First-principles data

Formula & System & Functional & Remark & Result \\
\hline
hydroxylated wurtzite ZnO(0001), with 5.6 bridging OH per nm² & C atom (bonded to 2 H, C and S) of intact adsorbed EtSH, coverage 0.92 per nm² & r²SCAN on r²SCAN+rVV10 geometries & the slab has an unscreened polarization field; at best metastable, as a reacted form is lower; a bond of the surface opens & ground-state Bader charge of C -0.11 e; Q$_{Bader}$ of C (final state, incl. core-hole charge) -1.09 e; gain in QTAIM electron population of the adsorbate due to the core hole (exaggerates the charge transfer) 0.20 \\
SiO$_2$(101) (α-cristobalite, single SiOH: 4.9 nm⁻²) & C atom (in C6H15O6Si; bonded to 3 H and C; one of 3 alike) of the adsorbed product of the step O-Si(OEt)3* + O3 → O-Si(OEt)2(OCHMe-OOOH)* (earlier: Si(OEt)4 binds at O-H and loses OEt as EtOH), adsorbate coverage of 0.61 per nm² & r²SCAN on r²SCAN+rVV10 geometries & the product may have lower forms & ground-state Bader charge of C 0.05 e; Q$_{Bader}$ of C (final state, incl. core-hole charge) -1.11 e; gain in QTAIM electron population of the adsorbate due to the core hole (exaggerates the charge transfer) 0.05; range (max − min) of C 1s shifts over like atoms in the initial-state approximation 0.26 eV \\
bare 4H-SiC(11-20) & C atom (bonded to 3 H and O) of intact adsorbed MeOH, coverage 0.93 per nm² & r²SCAN on r²SCAN+rVV10 geometries & at best metastable, as a reacted form is lower & ground-state Bader charge of C 0.36 e \\
hydroxyl-terminated alpha-Al$_2$O$_3$(1-102) with 4.1 terminal and 4.1 bridging OH groups per square nanometer & C atom (bonded to 3 H and C) of intact adsorbed acetic acid, adsorbate coverage of 0.82 per nm² & r²SCAN on r²SCAN+rVV10 geometries & a bond of the surface opens & ground-state Bader charge of C -0.07 e; Q$_{Bader}$ of C (final state, incl. core-hole charge) -1.12 e; gain in QTAIM electron population of the adsorbate due to the core hole (exaggerates the charge transfer) 0.19 \\